{"compound": "SiI3OCH(CH3)2/C49-TiSi2(021) (Si-terminated, a < c < b)", "method": "optB88-vdW//rev-vdW-DF2", "remark": "the same calculation in rev-vdW-DF2 missed its lab check on binding energies", "harmonic free energy of adsorption at 10 Pa (200 °C) [eV]": 0.49, "harmonic free energy of adsorption at 10 Pa (300 °C) [eV]": 0.77, "harmonic free energy of adsorption at 10 Pa (400 °C) [eV]": 1.05}
{"compound": "splitting of chemisorbed CH2CN into adsorbed CHCN and a hydrogen adatom on Al-terminated RuAl(100)", "method": "optB88-vdW//rev-vdW-DF2", "remark": "the same calculation in rev-vdW-DF2 missed its lab check", "activation barrier from the adsorbed reactant [eV]": 1.52}
{"compound": "CH2/CoSi2(111) (Si-terminated)", "method": "r²SCAN+rVV10//rev-vdW-DF2", "remark": "the same calculation in rev-vdW-DF2 missed its lab check", "formation energy (against CH4(g) and H2(g)) [eV]": 0.76}
{"compound": "zincblende AlAs", "system": "interstitial silver atom", "method": "HSE06", "remark": "a lower state may be missing; this method missed its lab check", "highest stable charge [e]": 1, "lowest stable charge [e]": 0.00}
{"compound": "the aqueous cleavage of the Hf-N bond of Hf(NH2)3-NHHf(NH2)3 (a cluster model of a nitrogen-rich nitride of Hf) by HF2⁻", "system": "3 further explicit waters, etchant at 1 mol/L, a path on which the metal first binds the new group", "method": "ωB97M-V/SMD//B3LYP-D4", "remark": "this method missed its lab check; includes the metal's uptake of water; the metal may hold too few waters; forms with a further bridge, which can be much lower, were left out", "Gibbs energy of the reactant complex relative to the separated reactants (25 °C) [kJ/mol]": -317.4, "Gibbs energy of the first intermediate relative to the separated reactants (with the bond whole and a new group other than water on the metal, 25 °C) [kJ/mol]": -392.4, "Gibbs energy of the second transition state relative to the separated reactants (Hf-F forms, 25 °C) [kJ/mol]": -346.8, "Gibbs energy of the second intermediate relative to the separated reactants (with the bond whole and a new group other than water on the metal, 25 °C) [kJ/mol]": -419.2, "Gibbs energy of the third transition state relative to the separated reactants (H transfer, 25 °C) [kJ/mol]": -397.5, "Gibbs energy of the third intermediate relative to the separated reactants (with the bond whole and a new group other than water on the metal, 25 °C) [kJ/mol]": -414.5}
{"compound": "[Ga(HCO3)(OH)(H2O)4]⁺ cation in water", "system": "octahedral, singlet, ligand bound by 1 O, protonated at O; ligand, in any protonation state: carbonate", "method": "ωB97M-V/SMD//B3LYP-D4 with no outer waters", "Wiberg bond order from Ga to the ligand's O": 0.44, "Wiberg bond order from Ga to hydroxide": 0.66, "lowest Wiberg bond order from Ga to water": 0.34, "highest Wiberg bond order from Ga to water": 0.38}
{"compound": "amorphous In-Ga-Zn oxide (In:Ga:Zn = 10:1:1)", "system": "O atom (bonded to 3 In and 1 Ga; 3.21 Å from the defect) at an O vacancy holding one H (charge +1; as H on metal; the missing O was bonded to 3 In; nearest metals In at 2.1 Å, In at 2.2 Å, In at 2.3 Å, In at 3.5 Å and In at 3.8 Å)", "method": "r2SCAN", "remark": "not checked against measurements; a learned potential made the glass; without the cell's charged background, about 0.2 eV higher per unit of positive charge; with the core hole its sign may differ", "initial-state O 1s binding-energy shift (relative to its element's mean in the defect-free film) [eV]": 0.52, "initial-state O 1s binding-energy shift (relative to the same atom without the defect) [eV]": 0.09}
{"compound": "amorphous InGaZnO_x (In/Ga/Zn molar ratio 3/1/2)", "system": "O atom (bonded to 1 Ga and 3 Zn; to 1 Ga and 2 Zn without the defect; 2.82 Å from the defect) at an O vacancy holding two H (charge 0; as two H on metals; the missing O was bonded to 2 In, 1 Ga and 1 Zn; nearest metals In at 2.1 Å, In at 2.1 Å, Ga at 2.3 Å, Zn at 2.8 Å and Ga at 3.3 Å)", "method": "LAK on r²SCAN geometries", "remark": "such values missed their lab check; a learned potential made the glass; includes a lasting rearrangement of the glass", "quadrupole coupling C_Q of ¹⁷O [MHz]": 2.99}
{"compound": "amorphous InGaZnO_x (In/Ga/Zn molar ratio 2/1/1)", "system": "O atom (of those within 4 Å) whose 1s level changes most at an O vacancy (charge 0)", "method": "LAK ΔSCF on r²SCAN geometries", "remark": "not checked against measurements; a learned potential made the glass; some sites may ionize in a larger cell; some sites include a lasting rearrangement of the glass", "core-level O 1s binding-energy shift (relative to its element's mean in the defect-free film, mean over the 4 sites where it's bonded to 2 In and 1 Zn) [eV]": -0.50}
{"compound": "gas-phase reaction CH2F2 → CH2F + F", "method": "ωB97M(2)//PBE0-D3(BJ)", "remark": "not checked against measurements", "reaction enthalpy at 298 K [kJ/mol]": 496.0}
{"compound": "precursor complex in the gas-phase ligand metathesis of Al(CH3)2Cl with AlH(CH3)2 giving AlH(CH3)Cl and Al(CH3)3", "system": "singlet", "method": "PW6B95-D3(BJ)//ωB97X-D3(BJ)", "remark": "not checked against measurements", "enthalpy at 298 K relative to the separated reactants [kJ/mol]": -141.8}
{"compound": "Si(100)-(2×1), with one Cl on each dimer atom", "system": "etch step (*O)2(*SiCl)SiCl + HCl(g) → (*O)(*SiCl)SiCl2 + *OH (HCl breaking the Si-O back bond; O inserted in two of its back bonds), 1.18 nm² cell", "method": "transition-state theory on RPBE//r²SCAN+rVV10", "remark": "r2SCAN+rVV10 missed its lab check on barriers", "log10 of the rate of crossing the barrier in s⁻¹ (from the gas at 1 Torr, per free site, 25 °C)": -30.4, "log10 of the rate of crossing the barrier in s⁻¹ (from the gas at 1 Torr, per free site, 250 °C)": -16.3, "log10 of the rate of crossing the barrier in s⁻¹ (from the gas at 1 Torr, per free site, 600 °C)": -8.6}
{"compound": "substitutional Ge at the Nb site 3.3 Å below the Si-terminated NbSi2(10-12) surface", "method": "BEEF-vdW on rescaled rev-vdW-DF2 geometries", "remark": "the same calculation in rev-vdW-DF2 missed its lab check on pure metals; metastable, as a structure with a displaced host atom lies lower", "substitution energy (Ge taken from solid Ge, Nb returned to solid Nb) [eV]": 4.09, "segregation energy (from the like site 4.1 Å deep, negative if this site is favored) [eV]": -0.39}
{"compound": "CH3CHCH2* → CH3CHCH* + H* on the Si-terminated tetragonal MoSi2(112) surface", "method": "rev-vdW-DF2", "remark": "the surface itself rearranges", "C-H distance in the transition state (breaking bond) [Å]": 1.78, "magnitude of the transition state's imaginary frequency (rigid slab) [cm-1]": 667, "net Bader charge on the adsorbate in the transition state [e]": -1.68, "zero-point correction to the forward barrier [eV]": -0.18}
{"compound": "one Mo atom on free-standing monolayer 1H-WSe2 with one Se vacancy in the upper face", "method": "r²SCAN+rVV10", "remark": "this method missed its lab check; the top is a crossing of two electronic states", "energy relative to the free atom (at the transition state for passing through) [eV]": 0.12, "energy relative to bulk Mo (at the transition state for passing through) [eV]": 6.11, "energy relative to an adatom on the pristine sheet (at the transition state for passing through) [eV]": 0.84}
{"compound": "CH3C(C)C(C)CH3* → CH3C(C)C(C)CH2* + H* on Ru(0001)", "method": "RPBE//rev-vdW-DF2", "activation barrier from the adsorbed reactant [eV]": 0.99}
{"compound": "gaseous Zr(OMe)4", "system": "name: tetramethoxozirconium", "method": "PBE0-D3(BJ)//ωB97X-D3(BJ)", "remark": "not checked against measurements; the ion is at best metastable", "adiabatic electron affinity [eV]": -0.50, "anion vertical detachment energy [eV]": 1.03}
{"compound": "amorphous InGaZnO_x (In/Ga/Zn molar ratio 1/1/2)", "system": "O atom (bonded to 1 Ga and 2 Zn; 3.76 Å from the defect) at interstitial H (charge -1; as a hydroxyl; nearest metals Zn at 2.4 Å, Ga at 2.6 Å, Ga at 2.7 Å, Zn at 3.0 Å and Ga at 3.0 Å)", "method": "HSE06 on r²SCAN geometries", "remark": "such values missed their lab check; a learned potential made the glass; metals trap two of the electrons, and in HSE06 such forms are almost never as stable as charge +1", "quadrupole coupling C_Q of ¹⁷O [MHz]": 4.95}
{"compound": "gas-phase DEA channel CF3OCH3 + e⁻ → CF3⁻ + OCH3", "system": "parent molecule: methyl trifluoromethyl ether", "method": "ωB97M-V//ωB97X-D3(BJ)", "remark": "not checked against measurements", "thermochemical threshold energy at 0 K [eV]": 2.63}
{"compound": "monoclinic HfO2", "space_group": "P21/c, no. 14", "system": "nitrogen substitutional on oxygen adjacent to an interstitial hydrogen atom, charge +1, spin 1/2, on the O site with 3 Hf at a mean 2.08 Å, about C1 symmetry, nucleus: Hf with 6 O at 2.05 to 2.24 Å and 1 N at 2.17 Å, 2.17 Å from the atom with the most spin", "method": "HSE06", "remark": "this charge is never the stable one; the isotropic part lacks core polarization", "isotropic ¹⁷⁷Hf hyperfine coupling a [MHz]": -16.8, "axial ¹⁷⁷Hf hyperfine coupling b (A∥ = a + 2b) [MHz]": 0.38}
{"compound": "unsupported (010) nanosheet comprising 8 cationic layers of m-Hf0.5Zr0.5O2 (P21/c)", "system": "Hf and Zr in alternate planes, bare", "method": "r²SCAN+rVV10", "remark": "not checked against measurements", "mean bond length in cation layer 1 (counted from the face with the higher vacuum level) [Å]": 2.083, "mean bond length in cation layer 2 (counted from the face with the higher vacuum level) [Å]": 2.136, "mean bond length in cation layer 3 (counted from the face with the higher vacuum level) [Å]": 2.131, "mean bond length in cation layer 4 (counted from the face with the higher vacuum level) [Å]": 2.132, "mean bond length in cation layer 5 (counted from the face with the higher vacuum level) [Å]": 2.132, "mean bond length in cation layer 6 (counted from the face with the higher vacuum level) [Å]": 2.130}
{"compound": "Sb atom dissolved interstitially in amorphous Si2N2O", "system": "charge +3, mean over cells' lowest sites", "method": "r2SCAN", "remark": "a learned potential made the glass; the guest binds to a flaw of the glass in some cells", "Bader charge of Sb [e]": 1.87, "net spin moment [μB]": 0}
{"compound": "amorphous indium-zinc oxide (1:2 In:Zn)", "system": "O atom (bonded to 1 In and 3 Zn; 3.85 Å from the defect) at an O vacancy holding two H (charge +2; as one H on metal and a hydroxyl; the missing O was bonded to 2 In and 2 Zn; nearest metals Zn at 2.0 Å, In at 2.1 Å, In at 2.6 Å, Zn at 3.0 Å and Zn at 3.0 Å)", "method": "r2SCAN", "remark": "not checked against measurements; a learned potential made the glass; without the cell's charged background, about 0.2 eV higher per unit of positive charge; with the core hole its sign may differ", "initial-state O 1s binding-energy shift (relative to its element's mean in the defect-free film) [eV]": 0.63, "initial-state O 1s binding-energy shift (relative to the same atom without the defect) [eV]": 0.09}
{"compound": "amorphous SiO2 with 4.1 OH/nm²", "system": "reaction O-H* + Ru(EtCp)2 → O-Ru(EtCp)* + EtCpH (Ru(EtCp)2 = bis(ethylcyclopentadienyl)ruthenium) at a full inhibitor layer of methanesulfonic acid (bound by MeSO3H + OH* → CH3SO3* + H2O; 3.4 per nm²), 1.45 nm² cell, gas at 10 Pa", "method": "transition-state theory on HSE06-D3(BJ)//r²SCAN+rVV10", "remark": "not checked against measurements; a spectator ligand has slipped on or left its metal; one patch of a glass that a learned potential made; the slab has a lower form; with estimated vibrations", "Arrhenius activation energy of the reaction from the adsorbed state (250 °C) [eV]": 4.00, "log10 of the rate constant of the reaction from the adsorbed state in s⁻¹ (250 °C)": -27.5, "log10 of the reaction probability per collision (250 °C)": -39.1}
{"compound": "reaction of H2O2 with GeH2(SiH3)–OH (model compound for SiGe) in water that cleaves the Ge–O linkage but not the reagent's O–O bond", "system": "3 further explicit waters, etchant at 1 mol/L, associative path", "method": "PBE0-D3(BJ)/SMD//B3LYP-D4", "remark": "this method missed its lab check; the change with temperature is unreliable", "log10 of the Eyring rate per bond in s⁻¹ (80 °C, 1 mol/L of etchant)": -1.4}
{"compound": "the gas-phase reaction ScMe3 + H2O → ScMe2(OH) + CH4", "method": "PBE0-D3(BJ)", "magnitude of the transition state's imaginary frequency [cm-1]": 478, "O-H distance in the transition state (breaking bond) [Å]": 1.095, "Sc-C distance in the transition state (breaking bond) [Å]": 2.287, "C-H distance in the transition state (forming bond) [Å]": 1.643, "Sc-O distance in the transition state (forming bond) [Å]": 2.108}
{"compound": "(0001)-oriented β-Si3N4 covered by OH and NH species at respective areal densities of 6.0 and 6.0 per nm²", "system": "etch step (*N)2(*NH)SiF + HF(g) + NH3(g) → (*N)(*NH)SiF2 + *NH + NH3(g) (HF breaking the Si-N back bond (to *N), with NH3 as the proton's relay), 1.50 nm² cell", "method": "rev-vdW-DF2//r²SCAN+rVV10", "remark": "not checked against measurements; a better way to the gas may need less; the surface is metastable, as it has a lower form", "desorption energy of the gaseous product [eV]": 0.44}
{"compound": "isolated neutral S–Ga atom pair", "system": "lowest electronic state found, relative to the separate atoms", "method": "scalar-relativistic ωB97M-V", "remark": "not checked against measurements", "interaction energy (1.1 Å apart) [eV]": 45.81, "interaction energy (1.2 Å apart) [eV]": 28.86, "interaction energy (1.3 Å apart) [eV]": 17.26, "interaction energy (1.4 Å apart) [eV]": 9.378, "interaction energy (1.5 Å apart) [eV]": 4.124, "interaction energy (1.6 Å apart) [eV]": 0.723}
{"compound": "ZrO2 in the tetragonal P42/nmc phase with 12.5% lanthanum and 12.5% niobium substitution on the cation sublattice", "system": "stress-free, one quasi-random Zr24La4Nb4O64 cell", "method": "r2SCAN", "remark": "not checked against measurements", "shortest edge of the pseudocubic cell [Å]": 5.173, "middle edge of the pseudocubic cell [Å]": 5.183, "longest edge of the pseudocubic cell [Å]": 5.268}
{"compound": "Ag(001)/P4mm-PbTiO3(001)/Ag(001) junction in short circuit", "system": "17 cation planes thick, ending in TiO2, fcc Ag strained to fit the film, abrupt single-domain model, at the interface that the polarization points toward", "method": "r²SCAN+rVV10", "remark": "not checked against measurements; the electrode is strained by up to 5.0%", "areal density of contacts from the film's O to the electrode's Ag [per nm²]": 13.3, "shortest length of contacts from the film's O to the electrode's Ag [Å]": 2.52, "mean length of contacts from the film's O to the electrode's Ag [Å]": 2.52, "areal density of contacts from the film's Ti to the electrode's Ag [per nm²]": 26.6, "shortest length of contacts from the film's Ti to the electrode's Ag [Å]": 3.20, "mean length of contacts from the film's Ti to the electrode's Ag [Å]": 3.20}
{"compound": "amorphous InGaZnO_x (In/Ga/Zn molar ratio 5/1/6)", "system": "In atom (bonded to 5 O at 2.03 to 2.18 Å), defect-free, quenched sample 4", "method": "r²SCAN with semicore states", "remark": "such values missed their lab check, which had only other elements; a learned potential made the glass", "quadrupole coupling C_Q of ¹¹⁵In [MHz]": 127}
{"compound": "gas-phase reaction Si(CH3)3(OH) → Si(CH2)(CH3)2 + H2O", "method": "transition-state theory on PBE0-D3(BJ) with Lindemann falloff", "remark": "the same calculation in ωB97M-V missed its lab check on main-group rates; the saddle lies below the separated products", "log10 of the rate constant in s⁻¹ (300 °C, in 100 Pa of N2)": -13.8}